Simulation summary

According to HSE06 on r²SCAN geometries, an O atom (bonded to 1 In and 2 Zn at 1.80 to 2.12 Å) in low-density a-InGaZnO4 model with ρ = 5.24 g·cm⁻³ (defect-free, melt-quenched sample 6) (remark: such values missed their lab check; a learned potential made the glass; the sign means little, as η is near 1) has a C_Q(¹⁷O) of 2.73 MHz.